[PBEsol ΔSCF on r2SCAN geometries] 4H-CSi in P6_3mc, #186, O–Sc defect pair (O_C–Sc_Si), 4H polytype, charge +1, on the C site with 4 Si at 1.88 to 1.90 Å and the Si site with 4 C at 1.88 to 1.89 Å, atom: Sc with 4 C at 2.09 to 2.93 Å and 1 O at 2.12 Å, part of the defect (remark: such values missed their lab check, which had only other elements): core-level Sc 2p binding-energy shift (relative to Sc on Si's site at charge -1) = 1.50 eV
[PBEsol ΔSCF on r2SCAN geometries] m-HfO2, C–Sc defect pair (C_O–Sc_Hf), charge +3, on the O site with 3 Hf at 2.04 to 2.14 Å, atom: Sc with 6 O at 2.00 to 2.31 Å and 1 C at 2.39 Å, part of the defect (remark: such values missed their lab check, which had only other elements): core-level Sc 2p binding-energy shift (relative to Sc on Hf's site at charge -1) = 1.10 eV